First-principles data

crystal  symmetry  functional  result
ZnMoNb2  #123  r²SCAN  density of states within about 0.2 eV of the Fermi energy 0.460 states/eV per atom; polarization-averaged intraband plasma energy 4.145 eV; ħω_p,ab 4.308 eV; c-axis Drude plasma frequency 3.797 eV; direction-averaged ρλ 16.12 10⁻¹⁶ Ω m²; in-plane ρλ product 15.00 10⁻¹⁶ Ω m²
AlPt2Sc  #194  GGA-PBEsol  minimum optical phonon frequency ω_min at the Γ point (imaginary modes negative) 64.36 1/cm; phonon-limited in-plane resistivity ρab at 300 K 20.93 μΩ·cm; e-ph resistivity at 300 K (I ∥ c) 35.85 μΩ·cm; electron-phonon coupling constant λ 0.467; electronic mean free path ℓ at 300 K 6.197 nm